Computed values

HSE06 gives a neutral H interstitial in intermetallic Mg3HfNi4 [P4/mmm, #123] (vs. pure elements, 32 atoms/cell) (remark: doubtful: it includes the strain energy of another functional's geometry) a defect formation enthalpy ΔHf of -0.27 eV. MACE-MPA-0 (machine-learned potential) predicts that neutral Pt on the Ti site (site 2 of 2) in Ti4Pt4GeSi3 [I-42m, #121] (vs. pure elements, 24 atoms/cell) has a defect formation enthalpy ΔHf of 2.77 eV. r²SCAN gives neutral Zn on the Ag site (14-fold site) in intermetallic RhAg3Zn4 [P4/mmm, #123] (vs. pure elements, 32 atoms/cell) a defect formation enthalpy ΔHf of 0.05 eV. PET-OMat-S (machine-learned potential) predicts that a neutral Au monovacancy in intermetallic Pd2Au3AgIn3 [P-62m, #189] (vs. pure elements, 27 atoms/cell) has a defect formation enthalpy ΔHf of 0.29 eV. AM05 gives a neutral Rh-on-S antisite (next to 1 Ir and 3 Rh) in IrRh5S8 [I-4m2] (28-atom cell, from the pure elements) (remark: doubtful: it includes the strain energy of another functional's geometry) a defect formation enthalpy ΔHf of 3.22 eV. r²SCAN gives a neutral Mo vacancy (site 4 of 5) in Mo12PtSi3 [Pmmm] (32-atom cell, from the pure elements) a defect formation enthalpy ΔHf of 2.69 eV. PBEsol predicts that neutral Sn on the Pb site in PbBi2SnO6 (lead bismuth tin oxide) [R-3, #148] (vs. pure elements, 40 atoms/cell) has a defect formation enthalpy ΔHf of 0.21 eV. PET-OMat-S (machine-learned potential) gives a neutral Sc monovacancy (site 5 of 6) in Sc6InAlN8 (scandium indium aluminum nitride) [Cm, #8] (vs. pure elements, 32 atoms/cell) a defect formation enthalpy ΔHf of 9.00 eV.